Calculated properties

## H-transfer step from adsorbed CH₃C(O)NCH to the Ru(0001) surface, CH₃C(O)NCH* → CH₃C(O)NC* + H*
optB88-vdW//rev-vdW-DF2 results
remark: the same calculation in rev-vdW-DF2 missed its lab check
activation barrier from the adsorbed reactant: 0.56 eV